Relaxed structures from a DFT study of the reaction CBr4(g) → CBr3* + Br* (dissociative adsorption) at the two atoms of one dimer (bare As and bare As) on clean GaAs(001)-β2(2×4)

They can include metastable forms and reference structures, such as a clean host or a free molecule. Learned potentials proposed many of the starting structures, and made any amorphous part.

A slab (As56Br4CGa44H24), relaxed in r2SCAN+rVV10 with the first 56 atoms held:
129
Lattice="15.9741 0 0 0 15.9741 0 0 0 27.5" pbc="T T F"
H 0.833 0 6
H 3.16 0 6
H 7.154 0 6
H 8.82 0 6
H 11.147 0 6
H 15.141 0 6
H 3.16 3.994 6
H 4.827 3.994 6
H 7.154 3.994 6
H 11.147 3.994 6
H 12.814 3.994 6
H 15.141 3.994 6
H 0.833 7.987 6
H 3.16 7.987 6
H 7.154 7.987 6
H 8.82 7.987 6
H 11.147 7.987 6
H 15.141 7.987 6
H 3.16 11.981 6
H 4.827 11.981 6
H 7.154 11.981 6
H 11.147 11.981 6
H 12.814 11.981 6
H 15.141 11.981 6
As 1.997 0 6.994
As 5.99 0 6.994
As 9.984 0 6.994
As 13.977 0 6.994
As 1.997 3.994 6.994
As 5.99 3.994 6.994
As 9.984 3.994 6.994
As 13.977 3.994 6.994
As 1.997 7.987 6.994
As 5.99 7.987 6.994
As 9.984 7.987 6.994
As 13.977 7.987 6.994
As 1.997 11.981 6.994
As 5.99 11.981 6.994
As 9.984 11.981 6.994
As 13.977 11.981 6.994
Ga 1.997 1.997 8.406
Ga 5.99 1.997 8.406
Ga 9.984 1.997 8.406
Ga 13.977 1.997 8.406
Ga 1.997 5.99 8.406
Ga 5.99 5.99 8.406
Ga 9.984 5.99 8.406
Ga 13.977 5.99 8.406
Ga 1.997 9.984 8.406
Ga 5.99 9.984 8.406
Ga 9.984 9.984 8.406
Ga 13.977 9.984 8.406
Ga 1.997 13.977 8.406
Ga 5.99 13.977 8.406
Ga 9.984 13.977 8.406
Ga 13.977 13.977 8.406
As 4.013 2.011 9.805
As 11.969 1.958 9.764
As 0.046 2.078 9.756
As 8.006 2.067 9.811
As 8.005 5.91 9.809
As 4.014 5.983 9.809
As 11.969 9.947 9.761
As 4.014 9.997 9.809
As 0.05 10.052 9.753
As 8.007 10.074 9.812
As 8.006 13.898 9.812
As 4.015 13.968 9.81
As 15.957 5.946 9.893
As 12.044 5.987 9.903
As 15.958 13.948 9.89
As 12.045 13.988 9.909
Ga 8.056 7.991 11.074
Ga 8.067 15.966 11.097
Ga 4.075 0.005 11.153
Ga 15.777 0.111 11.161
Ga 4.082 7.99 11.156
Ga 12.319 8.053 11.23
Ga 15.799 8.079 11.157
Ga 12.318 0.078 11.255
Ga 12.196 3.886 11.274
Ga 4.098 3.996 11.284
Ga 8.048 3.987 11.348
Ga 0.013 11.915 11.316
Ga 12.142 11.883 11.265
Ga 4.11 11.981 11.288
Ga 15.916 3.921 11.35
Ga 8.066 11.99 11.368
As 1.944 0.018 12.439
As 10.145 7.991 12.432
As 6.078 0.01 12.467
As 1.955 7.998 12.451
As 6.088 7.992 12.469
As 10.145 15.97 12.46
As 14.058 11.215 12.683
As 14.079 0.739 12.821
As 14.033 3.276 12.811
As 2.087 3.993 12.758
As 6.055 3.996 12.84
As 10.079 3.98 12.778
As 14.083 8.694 12.808
As 2.101 11.979 12.769
As 6.064 11.983 12.849
As 10.084 11.986 12.814
Ga 9.454 1.849 13.834
Ga 2.666 1.854 13.819
Ga 2.671 6.138 13.804
Ga 9.468 6.129 13.805
Ga 2.678 9.835 13.827
Ga 9.477 9.835 13.833
Ga 2.635 14.141 13.811
Ga 9.566 14.138 13.939
Ga 6.057 1.803 14.107
Ga 6.075 6.191 14.099
Ga 6.079 9.783 14.11
Ga 6.026 14.186 14.092
Br 13.612 12.796 15.023
As 4.107 1.254 15.613
As 7.99 1.272 15.628
As 4.124 6.728 15.6
As 8.024 6.721 15.61
As 4.132 9.237 15.615
As 8.024 9.232 15.624
As 4.085 14.72 15.605
As 7.932 14.742 15.62
Br 11.106 14.392 16.285
C 13.073 13.999 16.559
Br 14.062 15.654 16.577
Br 13.253 13.07 18.242

A slab (As56Br4CGa44H24), relaxed in r2SCAN+rVV10 with the first 56 atoms held:
129
Lattice="15.9741 0 0 0 15.9741 0 0 0 27.5" pbc="T T F"
H 0.833 0 6
H 3.16 0 6
H 7.154 0 6
H 8.82 0 6
H 11.147 0 6
H 15.141 0 6
H 3.16 3.994 6
H 4.827 3.994 6
H 7.154 3.994 6
H 11.147 3.994 6
H 12.814 3.994 6
H 15.141 3.994 6
H 0.833 7.987 6
H 3.16 7.987 6
H 7.154 7.987 6
H 8.82 7.987 6
H 11.147 7.987 6
H 15.141 7.987 6
H 3.16 11.981 6
H 4.827 11.981 6
H 7.154 11.981 6
H 11.147 11.981 6
H 12.814 11.981 6
H 15.141 11.981 6
As 1.997 0 6.994
As 5.99 0 6.994
As 9.984 0 6.994
As 13.977 0 6.994
As 1.997 3.994 6.994
As 5.99 3.994 6.994
As 9.984 3.994 6.994
As 13.977 3.994 6.994
As 1.997 7.987 6.994
As 5.99 7.987 6.994
As 9.984 7.987 6.994
As 13.977 7.987 6.994
As 1.997 11.981 6.994
As 5.99 11.981 6.994
As 9.984 11.981 6.994
As 13.977 11.981 6.994
Ga 1.997 1.997 8.406
Ga 5.99 1.997 8.406
Ga 9.984 1.997 8.406
Ga 13.977 1.997 8.406
Ga 1.997 5.99 8.406
Ga 5.99 5.99 8.406
Ga 9.984 5.99 8.406
Ga 13.977 5.99 8.406
Ga 1.997 9.984 8.406
Ga 5.99 9.984 8.406
Ga 9.984 9.984 8.406
Ga 13.977 9.984 8.406
Ga 1.997 13.977 8.406
Ga 5.99 13.977 8.406
Ga 9.984 13.977 8.406
Ga 13.977 13.977 8.406
As 4.014 2.009 9.81
As 11.973 1.962 9.76
As 0.047 2.076 9.762
As 8.002 2.075 9.798
As 8 5.913 9.797
As 4.015 5.982 9.812
As 4.015 9.995 9.811
As 11.972 9.953 9.76
As 0.046 10.06 9.763
As 8.005 10.062 9.805
As 8.005 13.893 9.807
As 4.016 13.967 9.814
As 15.956 5.947 9.899
As 12.047 5.989 9.905
As 15.956 13.938 9.901
As 12.049 13.976 9.906
Ga 8.058 -0.001 11.068
Ga 8.052 7.984 11.073
Ga 4.082 0.003 11.16
Ga 12.337 0.072 11.229
Ga 15.787 0.105 11.166
Ga 4.082 7.989 11.163
Ga 12.314 8.062 11.228
Ga 15.793 8.084 11.162
Ga 12.192 3.885 11.275
Ga 4.101 3.995 11.289
Ga 8.04 3.996 11.328
Ga 12.201 11.875 11.278
Ga 4.106 11.98 11.293
Ga 15.916 3.919 11.357
Ga 15.921 11.904 11.356
Ga 8.054 11.976 11.35
As 10.134 7.988 12.413
As 10.153 15.97 12.415
As 1.954 0.012 12.455
As 6.096 0.004 12.469
As 1.953 7.999 12.458
As 6.091 7.985 12.473
As 10.062 3.986 12.72
As 14.077 0.735 12.822
As 14.03 3.274 12.821
As 2.091 3.992 12.767
As 6.066 4.002 12.839
As 14.072 8.71 12.81
As 14.034 11.252 12.821
As 2.095 11.977 12.767
As 10.084 11.967 12.781
As 6.071 11.979 12.852
Ga 2.69 1.854 13.82
Ga 9.483 1.86 13.781
Ga 2.68 6.141 13.808
Ga 2.69 9.839 13.827
Ga 9.469 9.825 13.824
Ga 2.681 14.129 13.804
Ga 9.479 14.121 13.805
Ga 9.602 6.123 13.874
Ga 6.086 1.808 14.096
Ga 6.101 6.193 14.114
Ga 6.094 9.776 14.114
Ga 6.092 14.184 14.104
Br 12.174 6.318 15.067
As 4.149 1.253 15.608
As 8.051 1.273 15.6
As 4.135 6.726 15.6
As 8.042 6.703 15.617
As 4.143 9.234 15.615
As 8.04 9.215 15.631
As 4.139 14.72 15.598
As 8.046 14.733 15.614
Br 10.846 3.707 16.468
C 12.048 5.216 16.738
Br 13.824 4.591 17.146
Br 11.369 6.348 18.142

A slab (As56Br4CGa44H24), relaxed in r2SCAN+rVV10 with the first 56 atoms held:
129
Lattice="15.9741 0 0 0 15.9741 0 0 0 27.5" pbc="T T F"
H 0.833 0 6
H 3.16 0 6
H 7.154 0 6
H 8.82 0 6
H 11.147 0 6
H 15.141 0 6
H 3.16 3.994 6
H 4.827 3.994 6
H 7.154 3.994 6
H 11.147 3.994 6
H 12.814 3.994 6
H 15.141 3.994 6
H 0.833 7.987 6
H 3.16 7.987 6
H 7.154 7.987 6
H 8.82 7.987 6
H 11.147 7.987 6
H 15.141 7.987 6
H 3.16 11.981 6
H 4.827 11.981 6
H 7.154 11.981 6
H 11.147 11.981 6
H 12.814 11.981 6
H 15.141 11.981 6
As 1.997 0 6.994
As 5.99 0 6.994
As 9.984 0 6.994
As 13.977 0 6.994
As 1.997 3.994 6.994
As 5.99 3.994 6.994
As 9.984 3.994 6.994
As 13.977 3.994 6.994
As 1.997 7.987 6.994
As 5.99 7.987 6.994
As 9.984 7.987 6.994
As 13.977 7.987 6.994
As 1.997 11.981 6.994
As 5.99 11.981 6.994
As 9.984 11.981 6.994
As 13.977 11.981 6.994
Ga 1.997 1.997 8.406
Ga 5.99 1.997 8.406
Ga 9.984 1.997 8.406
Ga 13.977 1.997 8.406
Ga 1.997 5.99 8.406
Ga 5.99 5.99 8.406
Ga 9.984 5.99 8.406
Ga 13.977 5.99 8.406
Ga 1.997 9.984 8.406
Ga 5.99 9.984 8.406
Ga 9.984 9.984 8.406
Ga 13.977 9.984 8.406
Ga 1.997 13.977 8.406
Ga 5.99 13.977 8.406
Ga 9.984 13.977 8.406
Ga 13.977 13.977 8.406
As 4.011 2.014 9.805
As 11.972 1.958 9.759
As 0.046 2.076 9.758
As 8.003 2.081 9.81
As 8.003 5.916 9.824
As 4.021 5.987 9.819
As 11.972 9.929 9.763
As 4.014 9.989 9.808
As 0.047 10.064 9.759
As 8.005 10.051 9.812
As 8.001 13.902 9.809
As 4.008 13.987 9.8
As 15.955 5.947 9.894
As 12.052 5.973 9.899
As 15.954 13.941 9.895
As 12.051 13.986 9.895
Ga 8.047 0.005 11.085
Ga 8.068 7.988 11.113
Ga 4.074 0.013 11.16
Ga 12.323 0.075 11.238
Ga 15.783 0.106 11.161
Ga 4.111 7.992 11.175
Ga 12.34 8.03 11.23
Ga 15.787 8.087 11.152
Ga 12.224 11.88 11.232
Ga 4.069 11.995 11.249
Ga 12.197 3.875 11.278
Ga 4.107 3.993 11.291
Ga 15.913 11.913 11.345
Ga 8.054 11.973 11.338
Ga 15.916 3.918 11.352
Ga 8.044 3.992 11.369
As 1.947 0.021 12.45
As 10.141 0.02 12.431
As 10.178 7.908 12.443
As 1.955 7.985 12.431
As 6.076 0.027 12.475
As 6.104 8.009 12.546
As 2.075 11.991 12.75
As 10.133 12.012 12.697
As 14.076 0.73 12.818
As 14.035 3.268 12.817
As 10.087 3.946 12.79
As 2.089 3.987 12.76
As 14.083 8.719 12.813
As 14.03 11.257 12.802
As 6.019 12.03 12.79
As 6.048 3.986 12.86
Ga 9.678 9.874 13.728
Ga 2.681 1.854 13.832
Ga 2.654 6.134 13.808
Ga 2.589 9.842 13.814
Ga 2.656 14.138 13.808
Ga 9.487 14.112 13.772
Ga 9.445 1.837 13.871
Ga 9.479 6.056 13.866
Ga 6.082 1.801 14.149
Ga 6.054 6.162 14.15
Ga 5.819 9.921 14.093
Ga 6.034 14.185 14.079
As 7.892 9.116 15.142
As 7.998 14.644 15.532
As 4.12 1.253 15.632
As 4.081 6.741 15.623
As 3.992 9.253 15.647
As 4.109 14.717 15.607
As 8.005 1.177 15.654
As 7.997 6.476 15.711
Br 10.802 9.68 16.264
Br 7.872 4.023 16.478
C 8.811 9.966 16.709
Br 8.51 11.898 16.741
Br 8.421 9.149 18.406

A slab (As56Br4CGa44H24), relaxed in r2SCAN+rVV10 with the first 56 atoms held:
129
Lattice="15.9741 0 0 0 15.9741 0 0 0 27.5" pbc="T T F"
H 0.833 0 6
H 3.16 0 6
H 7.154 0 6
H 8.82 0 6
H 11.147 0 6
H 15.141 0 6
H 3.16 3.994 6
H 4.827 3.994 6
H 7.154 3.994 6
H 11.147 3.994 6
H 12.814 3.994 6
H 15.141 3.994 6
H 0.833 7.987 6
H 3.16 7.987 6
H 7.154 7.987 6
H 8.82 7.987 6
H 11.147 7.987 6
H 15.141 7.987 6
H 3.16 11.981 6
H 4.827 11.981 6
H 7.154 11.981 6
H 11.147 11.981 6
H 12.814 11.981 6
H 15.141 11.981 6
As 1.997 0 6.994
As 5.99 0 6.994
As 9.984 0 6.994
As 13.977 0 6.994
As 1.997 3.994 6.994
As 5.99 3.994 6.994
As 9.984 3.994 6.994
As 13.977 3.994 6.994
As 1.997 7.987 6.994
As 5.99 7.987 6.994
As 9.984 7.987 6.994
As 13.977 7.987 6.994
As 1.997 11.981 6.994
As 5.99 11.981 6.994
As 9.984 11.981 6.994
As 13.977 11.981 6.994
Ga 1.997 1.997 8.406
Ga 5.99 1.997 8.406
Ga 9.984 1.997 8.406
Ga 13.977 1.997 8.406
Ga 1.997 5.99 8.406
Ga 5.99 5.99 8.406
Ga 9.984 5.99 8.406
Ga 13.977 5.99 8.406
Ga 1.997 9.984 8.406
Ga 5.99 9.984 8.406
Ga 9.984 9.984 8.406
Ga 13.977 9.984 8.406
Ga 1.997 13.977 8.406
Ga 5.99 13.977 8.406
Ga 9.984 13.977 8.406
Ga 13.977 13.977 8.406
As 4.012 2.011 9.805
As 11.969 1.959 9.764
As 0.046 2.079 9.757
As 8.005 2.067 9.81
As 8.005 5.91 9.809
As 4.014 5.983 9.809
As 11.968 9.947 9.761
As 4.014 9.997 9.809
As 0.05 10.052 9.753
As 8.007 10.073 9.812
As 8.006 13.897 9.812
As 4.015 13.967 9.811
As 15.957 5.947 9.893
As 12.044 5.987 9.903
As 15.958 13.949 9.891
As 12.045 13.988 9.909
Ga 8.055 7.991 11.075
Ga 8.067 15.966 11.096
Ga 4.074 0.004 11.153
Ga 15.777 0.112 11.162
Ga 4.082 7.99 11.156
Ga 12.318 8.053 11.23
Ga 15.8 8.08 11.158
Ga 12.318 0.079 11.255
Ga 12.195 3.886 11.274
Ga 4.098 3.996 11.284
Ga 8.047 3.987 11.348
Ga 0.015 11.915 11.316
Ga 12.14 11.884 11.264
Ga 4.11 11.981 11.289
Ga 15.916 3.922 11.351
Ga 8.065 11.989 11.367
As 1.943 0.018 12.44
As 10.145 7.992 12.433
As 6.078 0.009 12.466
As 1.955 7.998 12.452
As 6.088 7.99 12.47
As 10.145 15.97 12.459
As 14.057 11.215 12.68
As 14.078 0.741 12.822
As 14.032 3.279 12.812
As 2.087 3.993 12.759
As 6.055 3.995 12.841
As 10.079 3.98 12.778
As 14.081 8.694 12.808
As 2.101 11.979 12.769
As 10.082 11.986 12.813
As 6.063 11.982 12.85
Ga 9.455 1.848 13.834
Ga 2.667 1.854 13.819
Ga 2.671 6.138 13.805
Ga 9.468 6.127 13.805
Ga 2.679 9.835 13.827
Ga 9.477 9.836 13.834
Ga 2.636 14.141 13.812
Ga 9.565 14.137 13.935
Ga 6.058 1.802 14.106
Ga 6.075 6.191 14.1
Ga 6.08 9.782 14.11
Ga 6.027 14.185 14.092
Br 13.615 12.782 15.019
As 4.108 1.253 15.614
As 7.99 1.271 15.627
As 4.125 6.728 15.6
As 8.024 6.721 15.61
As 4.132 9.236 15.615
As 8.024 9.232 15.625
As 4.086 14.72 15.606
As 7.934 14.74 15.619
Br 11.111 14.379 16.29
C 13.076 13.985 16.559
Br 14.069 15.638 16.579
Br 13.26 13.054 18.241

A slab (As56Br4CGa44H24), relaxed in r2SCAN+rVV10 with the first 56 atoms held:
129
Lattice="15.9741 0 0 0 15.9741 0 0 0 27.5" pbc="T T F"
H 0.833 0 6
H 3.16 0 6
H 7.154 0 6
H 8.82 0 6
H 11.147 0 6
H 15.141 0 6
H 3.16 3.994 6
H 4.827 3.994 6
H 7.154 3.994 6
H 11.147 3.994 6
H 12.814 3.994 6
H 15.141 3.994 6
H 0.833 7.987 6
H 3.16 7.987 6
H 7.154 7.987 6
H 8.82 7.987 6
H 11.147 7.987 6
H 15.141 7.987 6
H 3.16 11.981 6
H 4.827 11.981 6
H 7.154 11.981 6
H 11.147 11.981 6
H 12.814 11.981 6
H 15.141 11.981 6
As 1.997 0 6.994
As 5.99 0 6.994
As 9.984 0 6.994
As 13.977 0 6.994
As 1.997 3.994 6.994
As 5.99 3.994 6.994
As 9.984 3.994 6.994
As 13.977 3.994 6.994
As 1.997 7.987 6.994
As 5.99 7.987 6.994
As 9.984 7.987 6.994
As 13.977 7.987 6.994
As 1.997 11.981 6.994
As 5.99 11.981 6.994
As 9.984 11.981 6.994
As 13.977 11.981 6.994
Ga 1.997 1.997 8.406
Ga 5.99 1.997 8.406
Ga 9.984 1.997 8.406
Ga 13.977 1.997 8.406
Ga 1.997 5.99 8.406
Ga 5.99 5.99 8.406
Ga 9.984 5.99 8.406
Ga 13.977 5.99 8.406
Ga 1.997 9.984 8.406
Ga 5.99 9.984 8.406
Ga 9.984 9.984 8.406
Ga 13.977 9.984 8.406
Ga 1.997 13.977 8.406
Ga 5.99 13.977 8.406
Ga 9.984 13.977 8.406
Ga 13.977 13.977 8.406
As 4.013 2.011 9.805
As 11.969 1.958 9.764
As 0.047 2.078 9.756
As 8.006 2.067 9.811
As 8.005 5.91 9.809
As 4.014 5.983 9.809
As 11.969 9.947 9.761
As 4.014 9.997 9.809
As 0.05 10.052 9.753
As 8.007 10.074 9.813
As 8.006 13.898 9.812
As 4.015 13.968 9.811
As 15.957 5.946 9.893
As 12.044 5.987 9.903
As 15.958 13.948 9.89
As 12.045 13.988 9.909
Ga 8.056 7.991 11.074
Ga 8.067 15.966 11.097
Ga 4.075 0.005 11.153
Ga 15.778 0.111 11.16
Ga 4.082 7.99 11.156
Ga 12.319 8.053 11.23
Ga 15.799 8.079 11.157
Ga 12.318 0.078 11.255
Ga 12.195 3.886 11.274
Ga 4.098 3.996 11.284
Ga 8.048 3.987 11.348
Ga 0.013 11.915 11.316
Ga 12.143 11.883 11.265
Ga 4.11 11.981 11.288
Ga 15.916 3.921 11.35
Ga 8.066 11.99 11.368
As 1.943 0.018 12.439
As 10.145 7.992 12.432
As 6.078 0.01 12.467
As 1.955 7.998 12.451
As 6.088 7.992 12.469
As 10.145 15.97 12.46
As 14.058 11.216 12.683
As 14.079 0.738 12.82
As 14.033 3.276 12.811
As 2.087 3.993 12.758
As 6.055 3.996 12.84
As 10.079 3.981 12.778
As 14.083 8.695 12.808
As 2.101 11.979 12.768
As 6.064 11.983 12.849
As 10.084 11.986 12.814
Ga 9.454 1.849 13.834
Ga 2.665 1.854 13.819
Ga 2.671 6.138 13.805
Ga 9.468 6.129 13.805
Ga 2.678 9.835 13.827
Ga 9.477 9.836 13.833
Ga 2.636 14.141 13.81
Ga 9.567 14.138 13.939
Ga 6.057 1.803 14.107
Ga 6.075 6.191 14.099
Ga 6.079 9.783 14.11
Ga 6.026 14.186 14.092
Br 13.617 12.799 15.024
As 4.107 1.254 15.614
As 7.989 1.272 15.628
As 4.124 6.728 15.6
As 8.024 6.722 15.61
As 4.132 9.237 15.615
As 8.024 9.232 15.625
As 4.086 14.72 15.605
As 7.932 14.741 15.621
Br 11.107 14.392 16.284
C 13.075 14.003 16.558
Br 14.062 15.658 16.576
Br 13.257 13.076 18.243

A slab (As56Br4CGa44H24), relaxed in r2SCAN+rVV10 with the first 56 atoms held:
129
Lattice="15.9741 0 0 0 15.9741 0 0 0 27.5" pbc="T T F"
H 0.833 0 6
H 3.16 0 6
H 7.154 0 6
H 8.82 0 6
H 11.147 0 6
H 15.141 0 6
H 3.16 3.994 6
H 4.827 3.994 6
H 7.154 3.994 6
H 11.147 3.994 6
H 12.814 3.994 6
H 15.141 3.994 6
H 0.833 7.987 6
H 3.16 7.987 6
H 7.154 7.987 6
H 8.82 7.987 6
H 11.147 7.987 6
H 15.141 7.987 6
H 3.16 11.981 6
H 4.827 11.981 6
H 7.154 11.981 6
H 11.147 11.981 6
H 12.814 11.981 6
H 15.141 11.981 6
As 1.997 0 6.994
As 5.99 0 6.994
As 9.984 0 6.994
As 13.977 0 6.994
As 1.997 3.994 6.994
As 5.99 3.994 6.994
As 9.984 3.994 6.994
As 13.977 3.994 6.994
As 1.997 7.987 6.994
As 5.99 7.987 6.994
As 9.984 7.987 6.994
As 13.977 7.987 6.994
As 1.997 11.981 6.994
As 5.99 11.981 6.994
As 9.984 11.981 6.994
As 13.977 11.981 6.994
Ga 1.997 1.997 8.406
Ga 5.99 1.997 8.406
Ga 9.984 1.997 8.406
Ga 13.977 1.997 8.406
Ga 1.997 5.99 8.406
Ga 5.99 5.99 8.406
Ga 9.984 5.99 8.406
Ga 13.977 5.99 8.406
Ga 1.997 9.984 8.406
Ga 5.99 9.984 8.406
Ga 9.984 9.984 8.406
Ga 13.977 9.984 8.406
Ga 1.997 13.977 8.406
Ga 5.99 13.977 8.406
Ga 9.984 13.977 8.406
Ga 13.977 13.977 8.406
As 4.015 2.011 9.809
As 11.968 1.953 9.758
As 0.051 2.06 9.755
As 8.009 2.094 9.815
As 8.005 5.913 9.809
As 4.015 5.982 9.81
As 11.971 9.941 9.765
As 4.013 10.001 9.804
As 0.045 10.061 9.758
As 8.003 10.062 9.806
As 8.006 13.905 9.811
As 4.015 13.971 9.81
As 12.048 6 9.912
As 15.957 5.963 9.894
As 15.959 13.924 9.89
As 12.043 13.965 9.901
Ga 8.061 0.013 11.078
Ga 8.048 7.986 11.086
Ga 4.088 0.004 11.157
Ga 12.309 0.053 11.224
Ga 15.811 0.078 11.151
Ga 4.074 7.995 11.151
Ga 15.777 8.099 11.172
Ga 0.062 3.928 11.317
Ga 12.123 3.889 11.261
Ga 4.126 3.996 11.287
Ga 12.304 8.067 11.267
Ga 12.192 11.867 11.278
Ga 4.101 11.984 11.286
Ga 8.048 11.98 11.348
Ga 8.074 4.013 11.374
Ga 15.917 11.902 11.353
As 10.149 0.019 12.441
As 1.946 8.009 12.441
As 10.117 7.993 12.439
As 1.961 0.01 12.452
As 6.094 0.008 12.472
As 6.071 7.993 12.468
As 14.074 3.173 12.629
As 14.085 0.672 12.794
As 2.124 3.994 12.777
As 10.091 4.023 12.818
As 14.073 8.726 12.832
As 14.032 11.264 12.817
As 2.089 11.981 12.759
As 6.059 11.984 12.844
As 10.075 11.972 12.783
As 6.07 4.005 12.853
Ga 2.687 1.845 13.83
Ga 9.504 1.874 13.849
Ga 2.648 6.164 13.814
Ga 2.669 9.844 13.823
Ga 9.435 9.838 13.83
Ga 2.676 14.124 13.807
Ga 9.47 14.125 13.807
Ga 9.609 6.181 13.98
Ga 6.087 1.804 14.108
Ga 6.044 6.207 14.112
Ga 6.062 9.785 14.108
Ga 6.081 14.182 14.102
Br 13.212 4.2 14.978
As 4.141 1.25 15.617
As 8.03 1.259 15.625
As 4.086 6.738 15.612
As 7.938 6.725 15.631
As 4.11 9.246 15.618
As 7.992 9.235 15.635
As 4.13 14.716 15.601
As 8.029 14.721 15.614
Br 11.663 6.932 15.716
C 12.209 5.168 16.532
Br 10.624 4.167 17.028
Br 13.315 5.542 18.062
